Simulation summary

DFT-PBEsol run on Te2As2Se, sheet finished: conduction band minimum below the vacuum level = 4.13 eV
DFT-PBEsol run on rhombohedral N3Na(11-20), thickness t = 10.9 Å finished: conduction band minimum below the vacuum level = 1.40 eV
DFT (LDA) run on Al2LaO6Sc(100) (space group No. 44), thickness t = 10.6 Å (remark: doubtful: the cells may differ in a second way, such as a distortion that only some of them made, so their differences needn't come from the stated change) finished: conduction band minimum below the vacuum level = 2.46 eV
DFT-r2SCAN run on HgMgTe4Zn2(11-20) (space group No. 156), thickness t = 4.4 Å finished: conduction band minimum below the vacuum level = 3.11 eV
HSE06+D3 run on Se2Sn (space group No. 166), nanosheet, 3 ML finished: conduction band minimum below the vacuum level = 5.27 eV [experimental value: Se2Sn (P-3m1): electron affinity 5.18 eV (n-type)]
LDA+SOC run on ILaPt (space group No. 164), nanosheet, 1 monolayer finished: conduction band minimum below the vacuum level = 4.16 eV
HSEsol run on KAgF6 (space group R-3m), (11-20) surface, 3.8 Å film finished: conduction band minimum below the vacuum level = 7.47 eV
HISS+SOC run on Cs2PdH2 (space group Pnnm), (001) surface, 8.1 Å film finished: conduction band minimum below the vacuum level = 1.15 eV
DFT-PBEsol run on CdMgS3Zn(100) (space group No. 44), thickness t = 7.9 Å finished: conduction band minimum below the vacuum level = 3.88 eV
DFT-HSE06 run on I6InY, nanosheet finished: conduction band minimum below the vacuum level = 4.44 eV
SOGGA run on Ba3GeO (space group Pnma), (100) surface, 15.1 Å film finished: conduction band minimum below the vacuum level = 1.62 eV
WC run on BRbS3(001) (space group No. 14), thickness t = 8.4 Å finished: conduction band minimum below the vacuum level = 2.18 eV
mBEEF run on BaPbF6 (space group R-3), (11-20) surface, 11.1 Å film finished: conduction band minimum below the vacuum level = 6.05 eV
optB88-vdW run on Bi4GeSnTe8, nanosheet finished: conduction band minimum below the vacuum level = 4.35 eV
HISS+SOC run on CuI (space group No. 164), nanosheet, 2 ML finished: conduction band minimum below the vacuum level = 2.32 eV [experimental value: CuI (F-43m): electron affinity 3 eV]
DFT-r2SCAN run on pilsenite (Bi4Te3) (space group No. 166), (11-20) slab, thickness t = 9.0 Å finished: conduction band minimum below the vacuum level = 4.03 eV